DFT results

Bi2Sb4TeSe8, atomically thin sheet by r²SCAN -> mixing enthalpy ΔH_mix with respect to Bi2Sb4Te9 and Bi2Sb4Se9 in the same 2D structure 14.47 meV per atom